First-principles data

r2SCAN meta-GGA gives CuMnO₂ [P1̄, #2] ((001)-plane biaxial strain: -2%) a distance from manganese to the furthest atom in its first coordination sphere of 1.925 Å and a strain perpendicular to the (001) plane of 1.058 %. DFT (PBEsol) predicts that MnFe₂ [Fmmm, #69] has a distance from manganese to the furthest atom in its first coordination sphere of 2.411 Å. r2SCAN meta-GGA predicts that MnAl6 [Cmcm] (-2.25% uniaxial strain along [001]) has a distance from manganese to the furthest atom in its first coordination sphere of 2.632 Å and a mean transverse normal strain of 0.590 %. DFT (PBEsol) gives Nb4Mn3Fe [Pmmm] (+1.6% biaxial strain in the (010) plane) a distance from manganese to the furthest atom in its first coordination sphere of 2.671 Å and a strain perpendicular to the (010) plane of -1.702 %. DFT (PBEsol) predicts that Mn₂Al₃Ga₃ [C222, #21] has a distance from manganese to the furthest atom in its first coordination sphere of 2.719 Å. DFT (PBEsol) predicts that Mn₃Co₄Al [Cmmm, #65] has a distance from manganese to the furthest atom in its first coordination sphere of 2.432 Å.